DFT results

crystal; symmetry; case; theory; remark; result
TaWV2S8; P-6m2, hexagonal; phosphorus dopant on a sulfur site (P_S) (site 4 of 4), 1 of 24 replaced; DFT-LDA; -; "near-Fermi-level density of states (DOS, window half-width ≈ 0.4 eV) 0.588 states/eV per atom; spin polarization around the Fermi energy -5.22 %; total spin magnetic moment of the cell 3.297 μ_B; highest spin magnetic moment among all atomic sites 0.580 μ_B"
TiAl3-type HfGa3; -; tin dopant on a gallium site (SnGa) (site 2 of 2), 1 of 27 replaced; HSE06 hybrid DFT; -; near-Fermi-level density of states (DOS, window half-width ≈ 0.4 eV) 0.213 states/eV per atom
ZrAu2Ga; Fm-3m, cubic; (110) facet, 7.0 Å thick; HISS; -; work function 4.45 eV
Sr4OCl6; P63mc; -; DD-r2SCANH; -; "calculated widest band gap in the vicinity of the Fermi level 7.918 eV; calculated HOMO-LUMO gap 7.918 eV"
Ga5Ge; Cmmm; (100) surface, 11.7 Å film; r2SCAN meta-GGA; doubtful; near-Fermi-level density of states (DOS, window half-width ≈ 0.2 eV) 0.384 states/eV per atom
YbGa2Al2; I4/mmm, tetragonal; neutral aluminum-on-ytterbium antisite defect (AlYb), simulation box of 25 atoms; HISS; -; near-Fermi-level density of states (DOS, window half-width ≈ 0.4 eV) 0.241 states/eV per atom
NdTe; -; (001) film, roughly 10 Å in thickness, outermost Nd sites occupied by Y; DFT (PBEsol); -; "spin polarization around the Fermi energy 70.76 %; highest spin magnetic moment among all atomic sites 3.456 μ_B"
ScW; P4/nmm; (001) surface, 7.5 Å film; r2SCAN meta-GGA; -; "average nearest-neighbor distance ⟨dNN⟩ 2.775 Å; film thickness (nucleus to nucleus) 4.863 Å; shortest interatomic distance d_min 2.685 Å"
Hf5AlSn2; C2/c, monoclinic; neutral tin-on-aluminum antisite defect (SnAl), simulation box of 32 atoms; HSE06 hybrid DFT; -; near-Fermi-level density of states (DOS, window half-width ≈ 0.4 eV) 0.580 states/eV per atom
FeSeS; P2_1/c, monoclinic; neutral sulfur self-interstitial (S_i), simulation box of 24 atoms; evGW0@r2SCAN; -; "calculated widest band gap in the vicinity of the Fermi level 0.902 eV; calculated HOMO-LUMO gap 0.902 eV"
Fe6PtNi2; C2/m, monoclinic; -; PET-OMat-S (machine-learned potential); without LO-TO splitting; ω_max(Γ) 271 1/cm
Cr2Ta2C3; C2/m, monoclinic; -; PET-OMat-S (machine-learned potential); -; heat of formation -0.42 eV per atom
Hf3Ti2TaN6; C2/m, monoclinic; -; PET-MAD-S 1.6 (machine-learned potential); -; heat of formation -1.79 eV per atom
Y2PdCu3Ga4; P-4m2, tetragonal; neutral vacancy on the gallium sublattice (VGa) (site 3 of 3), simulation box of 30 atoms; HSE06 hybrid DFT; -; near-Fermi-level density of states (DOS, window half-width ≈ 0.4 eV) 0.403 states/eV per atom
ZrBrCl; -; neutral bromine-on-chlorine antisite defect (BrCl) in a sheet, vs. pure elements, 36 atoms/cell; PET-OMat-S+D3(BJ) (machine-learned potential); -; formation energy E_f 0.47 eV
LaY3Sc4O12; Pm, monoclinic; lead dopant on a scandium site (PbSc) (site 2 of 2), 1 of 8 replaced; DFT (PBEsol); doubtful; "total spin magnetic moment of the cell 0.412 μ_B; highest spin magnetic moment among all atomic sites 0.079 μ_B"
TiIn; Pmma; (110) surface, 10.2 Å film; DFT-LDA; -; calculated bandgap energy 0.00 eV
ScNbO4; C2/c, monoclinic; -; DFT (PBEsol); -; lowest zone-center optical phonon frequency (negative if imaginary) 110.0 1/cm
YNiO3; Pnma; (001) surface, 7.7 Å film; HSE06 hybrid DFT; -; ionization energy 6.78 eV
Sc10Ge4N3; I4/mmm, tetragonal; sulfur dopant on a nitrogen site (SN) (site 1 of 2), 1 of 6 replaced; r2SCAN meta-GGA; -; "a-axis length 4.379 Å; cell length c 31.75 Å; mean distance between the dopant and its 6 nearest neighbours 2.328 Å; volumetric strain based on volume per atom 4.000 %"
RbK2I3; P-3m1; neutral Rb vacancy, 24-atom cell, from the pure elements; DFT (PBEsol); -; formation energy E_f 4.31 eV
GeP; R-3m; sheet, 3 layers; HSE06+D3(BJ); -; ionization energy 5.34 eV
PdAuBi4; P2_1/c, monoclinic; (010) facet, 13.6 Å thick; r2SCAN+SOC; -; near-Fermi-level density of states (DOS, window half-width ≈ 0.2 eV) 0.436 states/eV per atom
CaYS2; P6_3/mmc, hexagonal; (11-20) facet, 7.7 Å thick; r2SCAN meta-GGA; -; E_surf 1.08 J m⁻²
MnIr2Al4; R-3m, rhombohedral; (0001) facet, 13.4 Å thick; HSE06 hybrid DFT; -; magnetic moment 0.50 μ_B/atom
RaI4; P-1, triclinic; -; PET-MAD-S 1.6 (machine-learned potential); -; cell volume per atom 44.5 Å³ per atom
ramsdellite TiO2; Pnma; Ca substituting for Ti, 25% Ca; PBEsol+U; -; "total spin magnetic moment of the cell 2 μ_B; highest spin magnetic moment among all atomic sites 0.843 μ_B"
ScZrTe; P4/nmm; (101) surface, 10.9 Å film; r2SCAN+SOC; doubtful: it includes the strain energy of another functional's geometry; E_surf 1.50 J m⁻²
Pb3SnS4; P2_1/m, monoclinic; (010) facet, 4.1 Å thick; SCAN+rVV10; -; EA 3.22 eV
Cu4Mg2SiGeSe3S5; Cm, monoclinic; -; HSE06 hybrid DFT; -; formation energy referenced to the Amm2 phases of Cu4Mg2SiGeS8 and Cu4Mg2SiGeSe8 5.480 meV atom⁻¹
HgMnO3; R-3, rhombohedral; neutral hydrogen interstitial defect (H_i), simulation box of 30 atoms; r2SCAN meta-GGA; -; "total spin magnetic moment of the cell 1 μ_B; highest spin magnetic moment among all atomic sites 3.321 μ_B"
Sr2GeAsSb; P-1, triclinic; (010) facet, 14.0 Å thick; DFT (PBEsol); -; work function 3.32 eV